crystal & case & functional & remark & stable charge with the Fermi level at the VBM of 4H-SiC [e] & stable charge with the Fermi level at the CBM of 4H-SiC [e] \\
\hline
C3≡Si• center with its central Si replaced by Sb near the polar-face 4H-SiC/SiO2 interface & 4H-SiC(0001) Si-face/SiO2, interface no. 1, 0.8 Å on the semiconductor side & HISS & one site in one model; shallow levels aren't counted & 1 & 0.00 \\